1. indium gallium oxide (amorphous, 1 In per 5 Ga), O atom (bonded to 3 Ga at 1.85 to 1.91 Å), sample 4, generated by quenching, no defect introduced: r²SCAN (remark: such values missed their lab check; a learned potential made the glass) quadrupole coupling C_Q of ¹⁷O 5.31 MHz, field-gradient asymmetry η 0.33
2. gallium zinc oxide (amorphous, 2 Ga per 1 Zn), O atom (bonded to 2 Ga and 2 Zn at 1.85 to 2.27 Å), sample 5, generated by quenching, no defect introduced: r²SCAN (remark: such values missed their lab check; a learned potential made the glass) quadrupole coupling C_Q of ¹⁷O -3.30 MHz, field-gradient asymmetry η 0.56
3. amorphous Ga-Zn oxide (Ga:Zn = 1:5), O atom (of a hydroxyl; neighbours Zn at 2.01 Å (which has 4 O), Zn at 2.05 Å (4 O), Zn at 2.16 Å (4 O); H at 1.002 Å; 1.0 Å from the defect) at interstitial H (charge +1; as a hydroxyl; nearest metals Zn at 2.3 Å, Zn at 2.3 Å, Zn at 2.4 Å, Zn at 2.6 Å and Zn at 2.9 Å): r²SCAN (remark: such values missed their lab check; a learned potential made the glass) quadrupole coupling C_Q of ¹⁷O -3.93 MHz, field-gradient asymmetry η 0.38
4. amorphous oxide with a metal composition of In:Ga:Zn = 2:3:1, O atom (bonded to 1 In and 2 Ga; 3.69 Å from the defect) at an O vacancy holding one H (charge +1; as H on metal; the missing O was bonded to 2 In, 1 Ga and 1 Zn; nearest metals Ga at 2.1 Å, In at 2.2 Å, Zn at 2.3 Å, In at 2.9 Å and Ga at 3.5 Å): HSE06 on r2SCAN geometries (remark: such values missed their lab check; a learned potential made the glass) quadrupole coupling C_Q of ¹⁷O 5.41 MHz
5. indium gallium oxide (amorphous, 1 In per 2 Ga), O atom (bonded to 3 In at 2.06 to 2.15 Å), sample 5, generated by quenching, no defect introduced: HSE06 on r2SCAN geometries (remark: such values missed their lab check; a learned potential made the glass) quadrupole coupling C_Q of ¹⁷O 3.32 MHz
6. indium zinc oxide (amorphous, 1 In per 2 Zn), O atom (bonded to 2 In and 1 Zn; to 2 In and 2 Zn without the defect; 3.07 Å from the defect) at an O vacancy (charge 0; the missing O was bonded to 2 In and 2 Zn; nearest metals In at 1.5 Å, Zn at 1.9 Å, Zn at 2.4 Å, In at 2.5 Å and Zn at 2.9 Å): LAK on r2SCAN geometries (remark: such values missed their lab check; a learned potential made the glass; includes a lasting rearrangement of the glass) quadrupole coupling C_Q of ¹⁷O 3.34 MHz
7. indium gallium oxide (amorphous, 1 In per 1 Ga), O atom (bonded to 2 In and 2 Ga; 2.88 Å from the defect) at interstitial H (charge -1; as H on metal; nearest metals Ga at 1.6 Å, In at 2.0 Å, Ga at 2.7 Å, In at 2.7 Å and Ga at 3.3 Å): HSE06 on r2SCAN geometries (remark: such values missed their lab check; a learned potential made the glass; usually not the lowest form at this charge) quadrupole coupling C_Q of ¹⁷O -2.63 MHz
8. amorphous oxide with a metal composition of In:Ga:Zn = 3:2:1, O atom (bonded to 2 In and 1 Ga; 3.11 Å from the defect) at an O vacancy holding one H (charge -1; as H on metal; the missing O was bonded to 2 In and 1 Ga; nearest metals Ga at 1.7 Å, In at 1.8 Å, In at 2.2 Å, Ga at 3.1 Å and Ga at 3.4 Å): HSE06 on r2SCAN geometries (remark: such values missed their lab check; a learned potential made the glass; it may ionize in a larger cell; metals trap two of the electrons, and in HSE06 such forms are almost never as stable as charge +1) quadrupole coupling C_Q of ¹⁷O 4.79 MHz
9. amorphous InGaZnO4, O atom (bonded to 1 In, 1 Ga and 2 Zn; 3.38 Å from the defect) at an O vacancy with one H 2.4 Å away (charge -1; as H on metal; the missing O was bonded to 3 In and 1 Ga; the metals nearest to the vacant site are Ga at 1.4 Å, In at 1.9 Å, In at 2.1 Å, In at 2.5 Å and Ga at 3.4 Å): LAK on r2SCAN geometries (remark: such values missed their lab check; a learned potential made the glass; it may ionize in a larger cell; metals trap two of the electrons, and in HSE06 such forms are almost never as stable as charge +1) quadrupole coupling C_Q of ¹⁷O 2.65 MHz
10. a-Ga2O3, O atom (bonded to 3 Ga; 3.70 Å from the defect) at an O vacancy (charge 0; the missing O was bonded to 2 Ga; nearest metals Ga at 1.4 Å, Ga at 1.6 Å, Ga at 2.7 Å, Ga at 3.6 Å and Ga at 3.6 Å): HSE06 on r2SCAN geometries (remark: such values missed their lab check; a learned potential made the glass) quadrupole coupling C_Q of ¹⁷O 5.70 MHz
11. gallium zinc oxide (amorphous, 1 Ga per 2 Zn), O atom (bonded to 4 Zn at 1.91 to 2.08 Å), sample 4, generated by quenching, no defect introduced: r²SCAN (remark: such values missed their lab check; a learned potential made the glass) quadrupole coupling C_Q of ¹⁷O -2.41 MHz, field-gradient asymmetry η 0.30
12. amorphous oxide with a metal composition of In:Ga:Zn = 1:2:1, O atom (bonded to 2 Ga and 2 Zn; 2.80 Å from the defect) at an O vacancy holding two H (charge 0; as two H on metals; the missing O was bonded to 2 Ga and 1 Zn; nearest metals Ga at 1.7 Å, Zn at 2.6 Å, Ga at 2.6 Å, Ga at 3.1 Å and Ga at 3.1 Å): r²SCAN (remark: such values missed their lab check; a learned potential made the glass; includes a lasting rearrangement of the glass) quadrupole coupling C_Q of ¹⁷O 1.10 MHz, field-gradient asymmetry η 0.44
13. amorphous oxide with a metal composition of In:Ga:Zn = 1:4:1, O atom (bonded to 3 Ga; 2.89 Å from the defect) at an O vacancy with one H 2.6 Å away (charge -1; as H on metal; the missing O was bonded to 1 In and 2 Ga; the metals nearest to the vacant site are Ga at 1.4 Å, In at 1.9 Å, Ga at 2.1 Å, Zn at 3.1 Å and Ga at 3.4 Å): r²SCAN (remark: such values missed their lab check; a learned potential made the glass; metals trap two of the electrons, and in HSE06 such forms are almost never as stable as charge +1) quadrupole coupling C_Q of ¹⁷O 5.63 MHz, field-gradient asymmetry η 0.41
14. gallium zinc oxide (amorphous, 5 Ga per 1 Zn), O atom (bonded to 2 Ga and 1 Zn; 3.48 Å from the defect) at interstitial H (charge -1; as a hydroxyl; nearest metals Ga at 2.5 Å, Ga at 2.8 Å, Ga at 2.8 Å, Ga at 2.8 Å and Zn at 3.2 Å): HSE06 on r2SCAN geometries (remark: such values missed their lab check; a learned potential made the glass; metals trap two of the electrons) quadrupole coupling C_Q of ¹⁷O 5.13 MHz
15. indium gallium oxide (amorphous, 2 In per 1 Ga), O atom (bonded to 3 In and 1 Ga; 3.95 Å from the defect) at interstitial H (charge -1; as a hydroxyl; nearest metals Ga at 2.5 Å, In at 2.6 Å, In at 2.7 Å, Ga at 2.8 Å and In at 3.5 Å): r²SCAN (remark: such values missed their lab check; a learned potential made the glass; it may ionize in a larger cell; metals trap two of the electrons, and in HSE06 such forms are almost never as stable as charge +1) quadrupole coupling C_Q of ¹⁷O 2.25 MHz, field-gradient asymmetry η 0.42